Simulation summary

DFT (LDA) gives phi-AgIn2 a DOS within ~0.4 eV of E_F of 0.404 states/eV per atom. SevenNet-l3i5 (machine-learned potential) predicts that a neutral Pd vacancy (site 3 of 4) in MgTi2Pd9 in P4/mmm (48-atom cell, from the pure elements) has a defect formation energy of 1.61 eV. DFT-HSE06 gives a neutral As-on-Nb antisite (site 3 of 5) in TaNb5As2P4 in P1 (48-atom cell) a calculated E_LUMO − E_HOMO of 0.000 eV. vdW-DF-C09 predicts that a (101) thin film of ScAgAs2 (thickness: approx. 11 Å, indexing: ordered cell, substitution: Pd for outermost Ag) has a calculated band gap of 0.00 eV. SOGGA gives Ti2NbPd (110) in P4/mmm (t_film = 9.0 Å) a DOS within ~0.2 eV of E_F of 1.397 states/eV per atom. DFT-HSE06 predicts that CdHg2Te3 in I-4m2 has a calculated widest gap in the density of states around E_F of 0.399 eV and a calculated E_LUMO − E_HOMO of 0.399 eV. AM05 gives the neutral gold self-interstitial in Sr2AuAl7 in P4mm (40-atom host supercell, chemical potentials taken from the elemental phases) (remark: doubtful: it includes the strain energy of another functional's geometry) a defect formation energy of 0.88 eV. DFT-r2SCAN predicts that Ba2OsRhO6 in R-3 has a DOS within ~0.4 eV of E_F of 0.187 states/eV per atom, a spin polarization P close to the Fermi level of 55.12 % and a largest local spin magnetic moment μ_spin of 1.866 μ_B. DFT-HSE06 predicts that Cd2HgO3 (11-20) in R-3m (t_film = 3.4 Å) has a calculated lowest direct bandgap of 2.557 eV. DFT-r2SCAN gives hexagonal uranium disilicide (11-20) (t_film = 6.0 Å) a DOS within ~0.2 eV of E_F of 0.659 states/eV per atom, a spin polarization P close to the Fermi level of 52.25 % and a largest local spin magnetic moment μ_spin of 2.397 μ_B. DFT-r2SCAN gives Ti3Pt2Si3 in Cmcm a DOS within ~0.4 eV of E_F of 0.559 states/eV per atom. DFT-r2SCAN predicts that a neutral interstitial nitrogen atom in Sr2Ca6IrPd in Fm-3m (40-atom host supercell, chemical potentials taken from the elemental phases) has a defect formation energy of -1.89 eV. MACE-MPA-0 (machine-learned potential) gives a neutral As-on-Be antisite in NaLiBe2As2 in P-3m1 (54-atom cell, from the pure elements) a defect formation energy of 1.54 eV. DFT (LDA) predicts that CaZnGa3 (100) in I4mm (t_film = 8.3 Å) has an electron work function of 4.19 eV. DFT-PBEsol gives a neutral molybdenum vacancy defect in ScMo2Al4 in I4/mmm (28-atom host supercell, chemical potentials taken from the elemental phases) a defect formation energy of 2.05 eV. DFT-r2SCAN predicts that a neutral Bi-on-Te antisite in La3Bi2Te in P-3m1 (24-atom cell) has a DOS within ~0.4 eV of E_F of 0.340 states/eV per atom. PBEsol+DMFT gives Zr substituting for Al in τ-MnAl in P4/mmm (1 in 16) a largest persistent d-electron local moment in the paramagnet of 2.545 μ_B and a largest instantaneous d-shell magnetic moment of 2.951 μ_B. SevenNet-0 (machine-learned potential) predicts that Ir substituting for Co (next to 10 Co and 2 W) in WCo8 in I4/mmm (1 in 24) has a substitution energy E_sub of 0.09 eV. DFT-PBEsol predicts that Zr3Au3Cu2 in P-62m has a K_0 of 149 GPa. optB88-vdW gives In substituting for Sb in Hf4SbAs2P in P-6m2 (1 in 4) (remark: doubtful: it includes the strain energy of another functional's geometry) a substitution energy E_sub of 1.35 eV. DFT-r2SCAN gives substitutional ruthenium on the indium site in InGaS3 in P61 (1 of 6 replaced) a cell parameter a of 6.750 angstrom, a c lattice constant of 17.99 angstrom, an average bond length at the dopant site (5 nearest neighbors) of 2.350 angstrom and a change in cell volume per atom of -1.067 %. DFT-PBEsol gives B1 zinc monoxide (110) (t_film = 6.0 Å) an ionization potential of 5.26 eV. Experimentally, ZnO (P63mc) has an ionisation energy of 7.82 eV (photoemission threshold). r²SCAN+SOC predicts that substitutional niobium on the vanadium site (next to 4 Pt and 10 V) in V7Pt in I4/mmm (1 of 28 replaced) has a substitution energy E_sub of 0.17 eV. r²SCAN+SOC predicts that PtIn5 (100) in P21/m (t_film = 8.3 Å) has an electron work function of 4.13 eV.